Crystal; Space group; Functional; Incompressibility [GPa]; measured
Zr₄ON₃; Pm3̄m; r2SCAN meta-GGA; 254; -
Ru₅Si₃; P4/mmm; r2SCAN meta-GGA; 285; -
CaCoO₃; Pnma; r2SCAN meta-GGA; 183; -
Cs8Ta6O19; I4/m; r2SCAN meta-GGA; 27; -
CoAl₅Te₃O₁₈; P4₂nm; r2SCAN meta-GGA; 230; -
Mn2Si; P4/nmm; r2SCAN meta-GGA; 118; -
TiPt₅Hg₂; P4/mmm; r2SCAN meta-GGA; 192; -
CdGeAs₂; Pna2₁; r2SCAN+rVV10; 64; CdGeAs2 (I-42d): bulk modulus 69.7 GPa